We ran r2SCAN+D3(BJ) on a Sn atom occupying a Te lattice site (Sn_Te) in 1T-NbTe₂ (5.56% Sn) (remark: doubtful: the cells may differ in a second way, such as a distortion that only some of them made, so their differences needn't come from the stated change) and found that its a is 3.679 Å, its c is 6.762 Å, its average distance from the dopant site to its 3 nearest neighbors is 2.941 Å and its relative variation of the volume per atom is -1.934 %.

When Y8SnSb3Te4 (R-3m) is calculated with HSE06, the DOS within ~0.4 eV of EF is 0.305 states/eV per atom, the GH is 37.72 GPa, the aggregate Young's modulus Y (VRH) is 94.15 GPa, the c11 is 111.0 GPa, the c12 is 32.40 GPa and the c13 is 45.08 GPa.

We ran GAM on NiCo₃Ir (Cm) and found that its total magnetic moment per atom is 1.37 μB/atom.

We ran TM on a Si atom occupying an O lattice site (Si_O) (next to 2 Mo and 1 Ni) in wolframite-type MoNiO₄ (1 in 32) (remark: not the ground state) and found that its total spin magnetic moment of the cell is 12 Bohr magnetons and its maximum atom-resolved spin moment is 1.482 Bohr magnetons.